When the ligand transfer O* + PCl3 → O-PCl2* + Cl*, which hands Cl to a top Si atom (originally bonded to 4 O) on a-SiO2 with free OH at 1.4 per nm² (1.45 nm² cell) is calculated with rev-vdW-DF2//r2SCAN+rVV10 (remark: not checked against measurements; one patch of a glass that a learned potential made; the site is in a strained three-membered ring; the surface is metastable, as it has a lower form), the E_ads before reaction (negative = bound) is -0.43 eV, the reaction energy from the separated reactants to the product is -1.27 eV and the E_rxn at the lowest-energy site found, separated reactants → product is -1.42 eV. When the ligand transfer O* + SOCl2 → O-SOCl* + Cl*, which hands Cl to a top Ni atom (originally bonded to 5 O) on pristine NiO(100) surface (1.38 nm² cell) is calculated with HSE06-D3(BJ)//r2SCAN+rVV10 (remark: not checked against measurements; a surface atom is also pulled from its site), the E_ads before reaction (negative = bound) is -2.05 eV.